Within r2SCAN on HSE06 geometries, the (Mg(C)–V(C)) defect complex in cubic diamond (C) (charge +1, spin 3/2, about C2h symmetry, nucleus: C with 4 C at 1.49 to 1.55 Å, 1.49 Å from the atom with the most spin, mean of 2 alike) (remark: a state with opposed spins is lower; the ground state is unsure; in a test radical the isotropic part was over 25% off the all-electron value) is found to have an isotropic ¹³C hyperfine coupling a of -5.94 MHz and an axial ¹³C hyperfine coupling b (A∥ = a + 2b) of 0.58 MHz.

C on Si's site next to O on C's site in 4H-SiC [P63mc] (4H polytype, charge +1, spin 1/2, on the hexagonal site of C and the quasi-cubic site of Si, about Cs symmetry, nucleus: C with 4 Si at 1.88 to 1.90 Å, 4.42 Å from the atom with the most spin) was studied in PBEsol on HSE06 geometries, where its isotropic ¹³C hyperfine coupling a equals 19.1 MHz, its axial ¹³C hyperfine coupling b (A∥ = a + 2b) equals 1.76 MHz and its net spin on the atom (in its Voronoi cell) equals 0.018 electrons.

Within PBEsol on HSE06 geometries, C on B's site next to Mg on B's site in BN [F-43m] (charge +1, spin 1/2, about Cs symmetry, nucleus: C with 4 N at 1.44 to 1.52 Å, part of the defect, 4.3 Å from the atom with the most spin) is found to have an isotropic ¹³C hyperfine coupling a of -0.43 MHz, an axial ¹³C hyperfine coupling b (A∥ = a + 2b) of 0.23 MHz and a net spin on the atom (in its Voronoi cell) of 0.001 electrons.

The (C(O)–Y(Hf)) defect complex in o-HfO2 [Pca2_1] (charge 0, spin 1/2, on the O site with 4 Hf at a mean 2.18 Å, about C1 symmetry, nucleus: C with 1 O at 1.44 Å, 3 Hf at 2.21 to 2.38 Å and 1 Y at 2.59 Å, part of the defect and with the most spin) was studied in r2SCAN on HSE06 geometries (remark: the electron may be partly the host's own; in a test radical the isotropic part was over 25% off the all-electron value), where its isotropic ¹³C hyperfine coupling a equals 121 MHz and its axial ¹³C hyperfine coupling b (A∥ = a + 2b) equals 66.6 MHz.